First-principles data

[SCAN] LiI [P63mc]: ΔE relative to the B1 phase = -19.31 meV per atom